Simulation summary

Crystal & Space group & Case & Method & Remark & Result \\
\hline
α-cristobalite SiO2(101) with 4.9 single silanols per nm² & - & etch step (*O)2ZrF2 + HF(g) + H2O(g) → (*O)ZrF3···*OH + H2O(g) (HF adding across the Zr-O back bond, with H2O as the proton's relay; once the site has reacted with 1 HF; Zr in place of the reacting Si atom; the site also has a dative bond to *OH), 1.63 nm² cell & RPBE//r2SCAN+rVV10 & r2SCAN+rVV10 missed its lab check on barriers; a lower adsorbed state, with the proton already passed, may exist & barrier height ΔE‡ above the adsorbed pre-reaction complex 0.14 eV; overall energy barrier (largest increase from any state to a subsequent one, including desorption) 0.51 eV \\
pristine Ru(0001) & - & ordered monolayer of the alcohol C4H10O (R-OH → RO* + ½ H2, R = butyl), 5.29 molecules/nm², 1 per cell & optB88-vdW on rev-vdW-DF2 geometries & this kind of calculation missed its lab check; such changes were mostly too negative; noisy by about 0.05 eV & work function shift ΔΦ on coating -2.19 eV \\
gaseous GaFI2 & - & - & r2SCAN+rVV10 & - & energy of dimerization per dimer, negative for a bound dimer -1.63 eV \\
ZnInGaO4 & R3m & Re on Zn's site & r2SCAN with HSE06 band edges & a lower state may be missing; a further charge may be stable & lowest stable defect charge state 1 e \\
an O vacancy near the interface of amorphous Al2O3 on amorphous InGa3Zn2O8 & - & 5.0 Å into the amorphous InGa3Zn2O8 from interface 2, at a site bonded to 2 Ga + 2 Zn & HISS & one site in one model; shallow levels aren't counted; a lower structure may be missing & q(EF = E_VBM), a-InGa₃Zn₂O₈ 2 e; charge state of lowest formation energy at the conduction band minimum of amorphous InGa₃Zn₂O₈ 0.00 e \\
amorphous indium gallium zinc oxide with an atomic ratio of In:Ga:Zn = 1:1:2 & - & O atom (bonded to 1 In and 3 Zn at 1.90 to 2.22 Å), defect-free quenched configuration #4 & LAK on r2SCAN geometries & such values missed their lab check; a learned potential made the glass & C_Q (e²qQ/h) of ¹⁷O 4.16 MHz \\
a-Si₃N₄ with 4.3 NH₂/nm² and 4.3 NH/nm² & - & butanethiol adsorbed, A = 1.16 nm² per cell & transition-state theory on rev-vdW-DF2//r2SCAN+rVV10 & not checked against measurements; one patch of a glass that a learned potential made; the slab has a lower form & Arrhenius activation energy of molecular desorption at 250 °C 0.61 eV; decadic logarithm of the molecular desorption rate constant in s⁻¹ at 150 °C 10.1; decadic logarithm of the molecular desorption rate constant in s⁻¹ at 250 °C 11.5; decadic logarithm of the molecular desorption rate constant in s⁻¹ at 350 °C 12.4; decadic logarithm of the molecular desorption rate constant in s⁻¹ at 450 °C 13.1 \\
gas-phase dissociative ionization e⁻ + Ir(EtCp) → Ir + EtCp⁺ + 2 e⁻ & - & - & CCSD(T)//ωB97X-D3(BJ) & not checked against measurements; some of this molecule's thresholds have a large triples correction; includes a large, rough spin-orbit shift; a ground state's spin is unsure & thermochemical threshold at 0 K 11.11 eV \\
the aqueous cleavage of the Si-H bond of SiH(SiH3)2-H (a cluster model of silicon) by water & - & 3 further explicit waters, in pure water, associative path & ωB97M-V/C-PCM//B3LYP-D4 & this method missed its lab check; in ωB97M-V/SMD it lies below a neighboring minimum, so is no barrier from that side & G_rel of the 1st TS (Si–O formation with 2-fold H transfer, 25 °C, separated reactants as reference) 130.8 kJ mol⁻¹ \\
the gas-phase ion-pair formation e⁻ + SiMe3(OCH2CF3) → SiMe3⁺ + OCH2CF3⁻ + e⁻ & - & - & ωB97M-V//ωB97X-D3(BJ) & not checked against measurements & thermochemical threshold at 0 K 8.80 eV \\
aqueous-phase hydrolysis of the In-O linkage by water in the InF₂(H₂O)-OIn(OH)₂(H₂O) cluster representing In₂O₃ & - & hydrolytic cleavage in neat water with 3 additional explicit waters & B3LYP-D4/C-PCM & this method missed its lab check; the metal has fewer neighbors than in many solids, so may react far more easily than its film; the metal may hold too few waters; ωB97M-V's barriers on metals are below measured ones; forms with a further bridge, which can be much lower, were left out & free-energy increase ΔG at 25 °C between the two states identified by ωB97M-V as setting the barrier 45.5 kJ mol⁻¹ \\
monoclinic hafnium oxide & P2₁/c & substitutional C impurity at the O site neighboring a substitutional Ta impurity at the Hf site, charge +3, at a 3-fold site of O, C1 symmetry, local vibrational mode: the only one, mainly a stretch of Ta-C & HSE06 at r2SCAN's lattice & its lab check passed, but had no case like this; the structure may be metastable in r2SCAN & ν_harm 951 1/cm \\